{"formula": "amorphous Ga-Zn oxide (Ga:Zn = 2:1)", "case": "Ga atom (with a share of the trapped electrons; neighbours O at 1.87, 1.89 and 1.90 Å; nearest metal Ga at 2.63 Å; 1.45 Å from the defect) at an O vacancy (charge 0; the missing O was bonded to 3 Ga; nearest metals Ga at 1.4 Å, Ga at 1.6 Å, Ga at 2.0 Å, Zn at 3.4 Å and Ga at 3.5 Å)", "xc": "r²SCAN", "remark": "such values missed their lab check; a learned potential made the glass; the sign means little, as η is near 1", "⁷¹Ga QCC (C_Q) [MHz]": -13.4, "EFG asymmetry parameter η": 0.93}
{"formula": "amorphous In-Ga-Zn oxide (In:Ga:Zn = 2:3:1)", "case": "Ga atom (bonded to 5 O; 3.56 Å from the defect) at an O vacancy (charge +2; the missing O was bonded to 1 In, 2 Ga and 1 Zn; nearest metals Zn at 2.2 Å, Ga at 2.3 Å, Ga at 2.3 Å, In at 2.5 Å and Ga at 3.3 Å)", "xc": "LAK on r²SCAN geometries", "remark": "such values missed their lab check; a learned potential made the glass; includes a lasting rearrangement of the glass", "⁷¹Ga QCC (C_Q) [MHz]": -8.0}
{"formula": "gaseous Ni(C2H4)", "case": "name: (ethylene)nickel", "xc": "binary-encounter-Bethe (BEB) theory on G0W0 levels//ωB97X-D3(BJ)", "remark": "not checked against measurements", "peak total electron-impact ionisation cross-section [Å²]": 11.7, "electron energy E_max at peak ionization cross section [eV]": 86}
{"formula": "aqueous-phase conversion of [WO₂(C₂HO₄)(C₂O₄)(H₂O)]⁻ to [WO(C₂HO₄)(C₂O₄)₂(H₂O)]⁻ by C₂H₂O₄ with release of H₂O", "case": "ligand, in any protonation state: oxalate", "xc": "PBE0-D3(BJ)/SMD//B3LYP-D4 with 12 explicit outer waters", "remark": "not checked against measurements, and ωB97M-V/SMD's mean absolute error on binding constants is 2.5 log units; a species may have a lower form", "log10 equilibrium constant (25 °C)": -0.6}
{"formula": "a-InZnO (In:Zn = 2:1)", "case": "In atom (bonded to 4 O; 3.04 Å from the defect) at an O vacancy (charge +2; the missing O was bonded to 3 In and 1 Zn; nearest metals In at 2.3 Å, Zn at 2.4 Å, In at 2.7 Å, In at 2.8 Å and In at 3.0 Å)", "xc": "r²SCAN", "remark": "not checked against measurements; a learned potential made the glass; includes a lasting rearrangement of the glass; without the cell's charged background, about 0.2 eV higher per unit of positive charge; with the core hole its sign may differ", "initial-state contribution to the In 1s binding energy shift from the average over In atoms in the defect-free film [eV]": 0.38, "In 1s BE shift (initial state only, same atom, defective minus pristine) [eV]": 0.03}
{"formula": "CH₃OH adsorbed on O-precovered Ru(10-15) with 8.9 O atoms per nm²", "case": "1.35 nm² cell", "xc": "RPBE//rev-vdW-DF2", "remark": "the same calculation in rev-vdW-DF2 missed its lab check on clean surfaces; the search may have missed a lower arrangement of the layer", "adsorption energy E_ads (negative = bound) [eV]": -0.37, "E_ads − E_ads(clean surface), positive if weaker [eV]": 0.04}
{"formula": "P on Si's site with added H near the interface of pseudomorphic Si0.5Ge0.5 on Si(001)", "case": "3.4 Å into the Si from interface 1", "xc": "HSE06", "remark": "one site in one model; one charge is only metastable; the passivant doesn't stay bonded at the defect; this method missed its lab check", "+2/+1 CTL relative to the Si₀.₅Ge₀.₅ VBM [eV]": -0.05}
{"formula": "hydroxylated (-111) surface of monoclinic ZrO₂ with 4.5 bridging OH groups per nm²", "case": "N atom (bonded to 2 C and Zr; one of 2 alike) of intact adsorbed Zr(NMe2)4, coverage 0.75 per nm²", "xc": "r²SCAN ΔSCF on r²SCAN+rVV10 geometries", "remark": "not checked against measurements; a bond of the surface opens", "nitrogen 1s binding energy minus that of nitrogen bonded to 2 carbon atoms and one zirconium atom in gaseous Zr(NMe2)4 [eV]": -0.58, "initial-state contribution to the N 1s core-level shift relative to N bonded to 2 C and Zr in gas-phase Zr(NMe2)4 [eV]": 0.33, "ΔEFS, final-state part of the N 1s CLS referenced to N bound to 2 C and Zr in gaseous Zr(N(CH3)2)4 [eV]": -0.91}
{"formula": "equilibrium [Ge(OH)₅]⁻ + C₇H₆O₃ ⇌ [Ge(C₇H₄O₃)(OH)₃]⁻ + 2 H₂O in aqueous solution", "case": "ligand, in any protonation state: salicylate", "xc": "PBE0-D3(BJ)/SMD//B3LYP-D4 with 12 explicit outer waters", "remark": "not checked against measurements, and ωB97M-V/SMD's mean absolute error on binding constants is 2.5 log units", "log10 equilibrium constant (25 °C)": 7.4}
{"formula": "zinc-blende ZnS(110), with one H2S for each top Zn, a third of them split into SH and H", "case": "band of the S-H stretch of weakly hydrogen-bonded SH2 bonded to Zn (the lower in wavenumber of 2 such; one mode per cell) at the reacting site after the step S-H* + MoO2Cl2 → S-MoO2Cl* + HCl, 1.2 nm² cell", "xc": "r²SCAN+rVV10", "remark": "not checked against measurements; the product may have lower forms", "integrated IR absorption intensity per cell, polarised along the surface normal [km/mol]": 20}
{"formula": "bare (0001) β-Si₃N₄", "case": "surface N atom (bonded to 2 Si, and to Si of the adsorbate; 0.3 Å below the adsorbate-free surface's top heavy atom) beside the adsorbed product of the step SiCl3* → SiCl2* + Cl* (earlier: Si2Cl6 dissociates at its bond to SiCl3; SiCl3 = trichlorosilyl), coverage 0.67 per nm²", "xc": "HSE06 ΔSCF on r²SCAN+rVV10 geometries", "remark": "its lab check passed, but had no case like this; the surface is metastable, as it has a lower form; the product may have lower forms", "N 1s core ionization energy (relative to the vacuum level of the surface with no adsorbate, calibrated using one experimental peak) [eV]": 402.96, "nitrogen 1s core-electron binding energy shift (ΔCEBE) from the same level in the substrate [eV]": 0.30}
{"formula": "monoclinic HfO2", "sg": "P21/c", "case": "C on O's site next to Si on Hf's site, on the O site with 4 Hf neighbours at a mean 2.20 Å, net spin 0 μB at charge 0 and 1 μB at charge -1", "xc": "HSE06", "remark": "it has rearranged away from the named sites; one charge is never the lowest (negative U); a lower electronic state was found; such values missed their lab check", "reorganization energy in charge state 0, from the optimized geometry of charge state -1 [eV]": 2.07}
{"formula": "a Ge dangling bond (backed by two O and one Ge) near the interface of GeO2 on Ge(001) (model 2)", "case": "1.1 Å into the amorphous GeO2 from interface 1, total charge 0, reaction: Ge-H + HF → Ge-F + H2", "xc": "r²SCAN+rVV10 + transition-state theory with a kT/h prefactor", "remark": "one path at one site in one model; not checked against measurements", "log₁₀ of the forward reaction rate (s⁻¹) including zero-point energy at 125 °C": -5.3, "log₁₀ of the forward reaction rate (s⁻¹) including zero-point energy at 400 °C": 2.4, "log10(k_reverse [s⁻¹]) at 125 °C, incl. ZPE": -2.2, "log10(k_reverse [s⁻¹]) at 400 °C, incl. ZPE": 4.2}
{"formula": "cassiterite (SnO₂)", "case": "substitutional F impurity at the O site adjacent to a substitutional Ga impurity at the Sn site (F_O–Ga_Sn), in its lowest form at each charge", "xc": "HSE06", "remark": "the supercell may bias an open shell's anisotropy; not checked against measurements", "lowest of the three principal elastic dipole components, charge +1, Fermi level pinned to the VBM (positive = lattice dilation) [eV]": -13.6, "middle eigenvalue of the elastic dipole tensor, charge state +1, EF at the valence band maximum (positive for lattice expansion) [eV]": -3.7, "most positive principal value of the elastic dipole tensor for charge state +1, Fermi level pinned at the VBM (positive for an expansive defect) [eV]": 7.7}
{"formula": "hydroxyl-covered wurtzite-type ZnO(0001) bearing 5.6 bridge-bonded OH groups per square nanometer", "case": "surface Zn atom (bonded to H and 3 O; 1.0 Å below the adsorbate-free surface's top heavy atom) beside reacted SiHMe3 (split into C3H9Si (on O) and H (on Zn)), coverage 0.92 per nm²", "xc": "r²SCAN ΔSCF on r²SCAN+rVV10 geometries", "remark": "its lab check passed, but had no case like this; the slab has an unscreened polarization field; the slab's own field lowers the top's lines by roughly 0.2 eV against the substrate's; its calibration, in a metal, may not carry over; other products may be lower", "Zn 2p3/2 core ionization energy (relative to the vacuum level of the surface with no adsorbate, calibrated using one experimental peak) [eV]": 1023.99}
{"formula": "a-GaZnO (Ga:Zn = 1:1)", "case": "O atom (bonded to 2 Ga and 2 Zn; 2.67 Å from the defect) at interstitial H (charge -1; as H on metal; nearest metals Zn at 1.6 Å, Zn at 1.6 Å, Ga at 2.7 Å, Ga at 3.0 Å and Ga at 3.4 Å)", "xc": "r²SCAN", "remark": "such values missed their lab check; a learned potential made the glass; usually not the lowest form at this charge; includes a lasting rearrangement of the glass", "¹⁷O quadrupolar coupling constant C_Q [MHz]": -2.50, "EFG asymmetry parameter η": 0.34}
{"formula": "AlN (P63mc) with Ge on 1.39% of the Al sites (6.7×10²⁰ cm⁻³)", "case": "periodic array of neutral dopants, at the undoped r2SCAN lattice, no spin-orbit coupling", "xc": "LAK on r²SCAN geometries", "remark": "not checked against measurements", "computed centre of gravity of the majority-spin impurity band in the band gap above the top of the valence band [eV]": 4.01, "computed minimum energy E_min of the impurity-derived majority-spin gap states (vs. VBM) [eV]": 3.93, "computed highest energy of the dopant-induced gap band in the majority spin channel with respect to the VBM [eV]": 4.04, "filling fraction of the dopant-induced majority-spin band in the gap [%]": 100, "percentage germanium character of the dopant-induced in-gap band in the majority spin channel [%]": 35, "weight of the majority-spin in-gap impurity band on the neighbors of Ge [%]": 51}
{"formula": "InGaZnO₄ (amorphous, low density, 4.75 g/cm³)", "case": "H atom (neighbours Ga at 1.62 Å (which has 3 O), Zn at 1.90 Å (3 O); nearest O at 2.66 and 2.79 Å) at an O vacancy holding two H (charge 0; as two H on metals; the missing O was bonded to 1 In and 3 Zn; nearest metals Zn at 1.8 Å, In at 1.9 Å, Zn at 2.0 Å, Zn at 3.2 Å and Zn at 3.2 Å)", "xc": "r²SCAN", "remark": "such values missed their lab check, which had only other elements; a learned potential made the glass; includes a lasting rearrangement of the glass", "²H QCC (C_Q) [MHz]": 0.078, "EFG asymmetry parameter η": 0.06}
{"formula": "P21/c monoclinic HfO₂ with cation-site La (3.12%) and anion-site H (1.56%)", "case": "stress-free, one quasi-random Hf31LaO63H cell", "xc": "r²SCAN+rVV10", "CN_eff(H)": 2.8, "average first-shell bond length of H [Å]": 2.062}
{"formula": "theta-Al₂O₃", "case": "substitutional N impurity at the O site (N_O), on the O site with 3 Al neighbours at a mean 1.79 Å, net spin 1 μB at charge 0 and 0 μB at charge -1, in a metastable form at charge -1", "xc": "r²SCAN", "remark": "such barriers missed their lab check, and real ones can be far lower", "classical barrier for electron capture at charge state 0 (configuration-coordinate diagram) [eV]": 0.61, "electron capture barrier from Marcus theory (initial charge state 0) [eV]": 0.65, "Marcus hole-capture barrier, q = -1 [eV]": 0.30}
{"formula": "rutile TiO2", "sg": "P42/mnm", "case": "Re on Ti's site, net spin 3 μB at charge 0 and 4 μB at charge -1", "xc": "HSE06", "remark": "the spin is unsure; depends on the cell's size", "mass-weighted displacement ΔQ between charge states 0 and -1 [amu^½ Å]": 1.82, "maximum atomic displacement between charge states 0 and -1 [Å]": 0.10}
{"formula": "Al_W defect 3.1 Å below the W(100) surface", "xc": "BEEF-vdW on rescaled rev-vdW-DF2 geometries", "remark": "the same calculation in rev-vdW-DF2 missed its lab check on pure metals", "substitution energy of Al for W relative to bulk Al and bulk W [eV]": 0.01, "segregation energy E_seg with respect to the same type of site at a depth of 4.6 Å (negative if this site is favoured) [eV]": -0.46}
{"formula": "a single Bi adatom at an A step (with a square microfacet) of Au(111)", "xc": "RPBE", "step attachment energy at the ascending step edge, relative to the terrace (negative if bound to the step) [eV]": -0.648}
{"formula": "trigonal Nb₂N", "sg": "P-31m", "case": "solute Ge atoms, rich limits set by the pure elements or spontaneous vacancies, ignoring other compounds", "xc": "r²SCAN", "remark": "this method missed its lab check", "equilibrium activation energy Q for diffusion via Nb vacancies in the Nb-rich limit, measured from its lowest-energy site [eV]": 6.23, "equilibrium activation energy for diffusion by the Nb vacancy mechanism, relative to its most stable site (N-rich limit) [eV]": 3.81}
{"formula": "the aqueous reaction Br2 + Se(GeH3)(GeH2OH) → SeBr(GeH3) + GeH2Br(OH)", "case": "undissociated molecules at 1 mol/L in pure water, no explicit solvent", "xc": "PBE0-D3(BJ)/SMD//B3LYP-D4", "remark": "checked against only a few measurements", "Gibbs free energy of reaction at 25 °C [kJ mol⁻¹]": -98.6}
{"formula": "β2 phase of the otherwise clean InAs(001)-(2×4) surface", "case": "reaction PH3(g) + Cl* → PH2* + HCl(g) (exchange with a surface group; the molecule's H atom bonds to the surface group's Cl atom, and the rest of the molecule stays on the surface) at a surface In atom at the trench's edge, a neighbouring As bears H, 2.96 nm² cell", "xc": "RPBE//r²SCAN+rVV10", "remark": "not checked against measurements; the saddle may be that of another motion", "surface reaction barrier from the adsorbed reactant, E_act [eV]": 1.25, "ΔE‡ measured from the infinitely separated reactants [eV]": 1.07, "backward barrier from the adsorbed products [eV]": 0.01, "ΔE‡_overall, largest rise from any state to a subsequent one, desorption step included [eV]": 1.31}
{"formula": "splitting of Fe(CO)₄(PF₃)⁺ in vacuum into neutral Fe(CO)₄ and the PF₃ cation", "xc": "ωB97M-V//ωB97X-D3(BJ)", "remark": "not checked against measurements; the double hybrid and the other functionals disagree; a ground state's spin is unsure", "dissociation energy at 0 K [eV]": 5.42}
{"formula": "AbBcBbA BcCaCcB-stacked bilayer MoSi₂N₄ with parallel layer orientation", "case": "at -2% biaxial strain, sites lettered from the bottom, anions in capitals", "xc": "HSE06 on r²SCAN+rVV10 geometries", "remark": "not checked against measurements", "computed energy gap [eV]": 2.83}
{"formula": "am-In₂O₃", "case": "H atom (neighbours In at 1.91 Å (which has 5 O), In at 2.08 Å (5 O); nearest O at 2.65 and 2.69 Å) at an O vacancy holding one H (charge +1; as H on metal; the missing O was bonded to 4 In; nearest metals In at 2.1 Å, In at 2.1 Å, In at 2.4 Å, In at 2.5 Å and In at 3.5 Å)", "xc": "r²SCAN", "remark": "such values missed their lab check, which had only other elements; a learned potential made the glass", "²H QCC (C_Q) [MHz]": 0.032, "EFG asymmetry parameter η": 0.63}
{"formula": "ligand-exchange reaction SiH₂(CH₂CH₃)(N(CH₃)₂) + Zn(C₂H₅)₂ → SiH(CH₂CH₃)₂(N(CH₃)₂) + ZnH(C₂H₅) in the gas phase", "xc": "r²SCAN-D4//ωB97X-D3(BJ)", "remark": "not checked against measurements", "ΔH‡(298 K) relative to separated reactants on the singlet surface [kJ mol⁻¹]": 70.0}
{"formula": "fluorinated monoclinic HfO₂(-111) surface at a F coverage of 18.3 nm⁻²", "case": "reaction Hf* + F* + Hacnac(g) → Hf(acnac)* + HF(g) (acnac = 4-iminopent-2-en-2-olate) at a top Hf atom (originally bonded to 6 F; already out on the surface, 6.3 Å from its lattice site), in a rebuilt form of the surface, 1.31 nm² cell", "xc": "HSE06-D3(BJ)//r²SCAN+rVV10", "remark": "not checked against measurements; the surface has many rebuilt forms, and lower ones may exist; the surface is metastable, as it has a lower form", "energy change on ligand uptake [eV]": -0.81}
{"formula": "amorphous In-Ga-Zn oxide (In:Ga:Zn = 3:2:1)", "case": "O atom (bonded to 3 In and 1 Ga; to 2 In and 1 Ga without the defect; 2.96 Å from the defect) at interstitial H (charge -1; as a hydroxyl; nearest metals Ga at 2.6 Å, Ga at 2.6 Å, In at 2.6 Å, Ga at 2.6 Å and In at 2.7 Å)", "xc": "r²SCAN", "remark": "not checked against measurements; a learned potential made the glass; it may ionize in a larger cell; metals trap two of the electrons, and in HSE06 such forms are almost never as stable as charge +1; without the cell's charged background, about 0.2 eV higher per unit of positive charge; with the core hole its sign may differ", "initial-state contribution to the O 1s binding energy shift from the average over O atoms in the defect-free film [eV]": -0.24, "O 1s BE shift (initial state only, same atom, defective minus pristine) [eV]": -0.10}